Crystal; Space group; Method; Heat of formation [eV/atom]
Mg2ZnS3; Cc; r²SCAN+rVV10; -1.41
dipotassium cyanamide; C2/m; r²SCAN+rVV10; -0.63
ordered Rb₀.₂₅Na₀.₇₅Ag₂; R3m; r2SCAN; -0.01
Mn₃Fe₃Si₂B; P6̄2m; r2SCAN; -0.32